[rev-vdW-DF2] bare tetragonal SrTiO3(001), TiO2-ended, ordered monolayer of the amine C12H27N (R-NH2 → RNH2*, R = dodecyl), 4.95 molecules per nm², 3 per cell (remark: this kind of calculation missed its lab check; such changes were mostly too negative): ΔΦ (vacuum level shift, no band bending) = -2.89 eV
[DD-PBE0 on HSE06 geometries] zinc-blende SiGe in F-43m, Ni on Si's site, an ordered alloy, charge -1, spin 1/2, about Cs symmetry, nucleus: Ge with 1 Ni at 2.35 Å and 3 Si at 2.39 to 2.44 Å, 2.35 Å from the atom with the most spin, mean of 2 alike (remark: not the lowest state that a search found; not HSE06's ground state): spin density integrated over the atom's Voronoi cell = 0.089 electrons
[r2SCAN on r2SCAN+rVV10 geometries] hydroxylated monoclinic HfO2(-111), with 2.3 terminal OH and 2.3 bridging OH per nm², surface Hf atom (bonded to 7 O; 1.5 Å below the adsorbate-free surface's top heavy atom) beside intact adsorbed WCl6, coverage 0.76 per nm² (remark: at best metastable, as a reacted form is lower; a bond of the surface opens): Bader charge on Hf in the ground state = 2.67 e, Hf Bader charge (core-hole state, incl. hole charge) = 2.84 e
[optB88-vdW//rev-vdW-DF2] OC(O)CFO adsorbate on Ir(100) (remark: the same calculation in rev-vdW-DF2 missed its lab check): formation energy relative to H2O(g), CH4(g), HF(g) and H2(g) = 3.52 eV
[DD-PBE0 on HSE06 geometries] B1 MgO, pair made of gallium at the magnesium position and a magnesium-site vacancy, charge +2, spin 3/2, about C2v symmetry, nucleus: O with 5 Mg at 2.13 to 2.23 Å, with the most spin, mean of 2 alike: Fermi contact hyperfine coupling a_iso of ¹⁷O = -17.1 MHz, anisotropic ¹⁷O hyperfine coupling constant b (A∥ = a + 2b) = -40.1 MHz, ¹⁷O NQCC = -15.2 MHz, spin density integrated over the atom's Voronoi cell = 0.814 electrons
[PBEsol] A-type La2O3, Ta_i diffusion, path: the lowest for long-range travel within one plane, charge +2 (remark: not checked against measurements): E_m = 2.31 eV
[r2SCAN+rVV10] Se vacancy with added 2 F near the interface of amorphous Al2O3 on monolayer WSe2, 1.6 Å inside the WSe2 monolayer, measured from interface 1 (remark: one site in one model; includes a wider rearrangement of the stack; the same calculation in HSE06 missed its lab check): E_t − E_V (0/-1, ML WSe2) = 0.93 eV
[PBEsol] β-Si3N4(0001) with NH2 and NH coverages of 6.0 and 6.0 nm⁻², band of the antisymmetric N-H stretch of weakly hydrogen-bonded NH2 bonded to Si (one mode per cell) at the reacting site after the step N-H* + N-HfCl3* → (N)2HfCl2* + HCl (earlier: HfCl4 binds at N-H and loses Cl as HCl), 1.5 nm² supercell (remark: such values missed their lab check in r2SCAN+rVV10; another conformer than in r2SCAN+rVV10; the product may have lower forms): ν̃_harm = 3568 cm⁻¹
[DD-r2SCAN] rutile SnO2 in P42/mnm, Bi on Sn's site, in its lowest form at each charge (remark: not checked against measurements): (0/−1) defect level above the top of the valence band = 3.28 eV, pressure coefficient of the (0/-1) transition level relative to the valence band maximum = 39 meV/GPa, pressure dependence of the (0/-1) level depth below E_C, d(E_C − E_T)/dP = 14 meV/GPa
[rev-vdW-DF2//r2SCAN+rVV10] H-terminated Ge(110) (one H per surface Ge atom), etch step (*Ge)(*GeH)GeF2 + H2O(g) → (*GeH)GeF2(OH) + *GeH (H2O breaking the Ge-Ge back bond; once the site has reacted with 1 HF), 1.36 nm² supercell (remark: not checked against measurements): adsorption energy of the pre-reaction complex (negative if exothermic) = -0.21 eV, E_rxn (product minus isolated reactants) = -0.20 eV
[r²SCAN] IrSi in Pnma, free-standing 1.66 nm thick (101) film, 24 atomic layers, both faces Ir-terminated and cut 0.21 Å above the next Si layer, 300 K, current along [010] (remark: not checked against measurements; magnetic here, unlike the bulk, perhaps spuriously; functionals differ widely on its moments): ballistic conductance per unit width G/W = 13.3 G₀/nm, ballistic electrical conductance divided by cross-section area = 0.618 ×10¹⁵ S/m², (G_bal/A)/(G_bal/A)_bulk = 0.908, fraction of bulk conductivity at the same constant scattering time = 0.741, G↑/(G↑ + G↓) in the ballistic limit (↑ = majority spin) = 54 %
[RPBE ΔSCF on r2SCAN+rVV10 geometries] clean (001)-oriented C54 TiSi2 surface, O atom (in C6MoO5; bonded to C, and to Ti of the surface) of reacted Mo(CO)6 (split into C6MoO5 (on Si and Ti) and O (on Si and Ti)), coverage 0.64 × 10¹⁴ cm⁻² (remark: not checked against measurements; the thin slab distorts; the surface is metastable, as it has a lower form; other products may be lower): O 1s XPS chemical shift (work function of the adsorbate-free surface added) from O bound to C in gas-phase molybdenum hexacarbonyl = -2.89 eV
[HSE06 on r2SCAN geometries] amorphous In-Ga-Zn oxide (In:Ga:Zn = 2:1:2), In atom (bonded to 5 O at 2.11 to 2.20 Å), defect-free, quenched sample 5 (remark: such values missed their lab check, which had only other elements; a learned potential made the glass; the sign means little, as η is near 1): C_Q(¹¹⁵In) = 204 MHz
[r²SCAN] In-Ga-Zn oxide (amorphous, 1:1:2 metal atomic ratio), 13 O atoms (those within 4 Å of the defect) at an O vacancy holding one H (charge +1; as H on metal; the missing O was bonded to 2 Ga and 1 Zn; nearest metals Ga at 1.8 Å, Zn at 2.2 Å, Ga at 2.9 Å, Zn at 3.1 Å and Zn at 3.2 Å) (remark: not checked against measurements; a learned potential made the glass; includes a lasting rearrangement of the glass; without the cell's charged background, about 0.2 eV higher per unit of positive charge): mean initial-state ΔE_B(O 1s) relative to the same atoms with no defect = 0.16 eV
[LAK with a full core hole on r2SCAN geometries] amorphous Ga2O3, mean spectrum of 64 random O atoms, defect-free, 1 eV broadening, energy scale calibrated to ZnO's measured peak (remark: such values missed their lab check; a learned potential made the glass): onset energy of the oxygen K-edge NEXAFS spectrum at the 0.25 Mb level = 532.72 eV, intensity-weighted mean energy of the O K-edge absorption (528–548 eV) = 538.91 eV, X-ray energy at which the O K-edge absorption has its only peak = 534.6 eV
[ωB97M-V//ωB97X-D3(BJ)] gas-phase dissociative ionization e⁻ + Te(NH2)(NHtBu) → Te(NHtBu)⁺ + NH2 + 2 e⁻ (remark: not checked against measurements; a ground state's spin is unsure; spin-contaminated): thermodynamic threshold energy at 0 K = 9.76 eV